First-principles data

With r2SCAN, we obtain for an O atom (bonded to 1 In and 2 Ga at 1.83 to 2.16 Å) in low-density amorphous InGaZnO₄ (4.75 g/cm³) (defect-free, quenched sample 3) (remark: such values missed their lab check; a learned potential made the glass) a ¹⁷O quadrupole coupling C_Q (eQV_zz/h) of 5.93 MHz and an EFG asymmetry parameter η of 0.37.